Calculated properties

When K4MnO4 (P-1, No. 2) is calculated with r2SCAN (remark: the magnetic order is undecided), the magnetization M is 0.0 Bohr magnetons per atom.